Calculated properties

Formula & Symmetry & Case & Method & Remark & Result \\
\hline
Cd2SeTe & C222, orthorhombic & C222 configuration & PBE+D3 & - & formation energy -0.47 eV/atom \\
BiSbS3 & C2, monoclinic & - & PET-MAD-S 1.6 (machine-learned potential) & doubtful: it relaxed to a cell whose proportions differ from the given one's by over 8% & formation energy -0.32 eV/atom \\
MnSe & P63/mmc, hexagonal & - & r²SCAN & not the ground state; doubtful: it relaxed to a cell whose proportions differ from the given one's by over 8% & magnetic moment 2.50 μ_B/atom \\
GeSi3O8 & C2/m, monoclinic & - & GGA-PBE & - & shortest center-to-vertex distance in the Si coordination polyhedron 1.771 Å; maximum first-shell bond length around silicon 1.872 Å \\